## InGaZnO$_{4}$ quenched into the amorphous state at 270 K ps⁻¹, O atom (bonded to 1 In, 1 Ga and 1 Zn; 2.66 Å from the defect) at an O vacancy (charge 0; the missing O was bonded to 2 In and 2 Zn; nearest metals Zn at 1.7 Å, In at 1.9 Å, In at 2.1 Å, Zn at 2.6 Å and Zn at 3.2 Å)
r2SCAN results
remark: not checked against measurements; a learned potential made the glass; with the core hole its sign may differ
initial-state O 1s binding energy relative to the average for oxygen in the defect-free film: -0.15 eV
O 1s BE shift (initial state only, same atom, defective minus pristine): 0.13 eV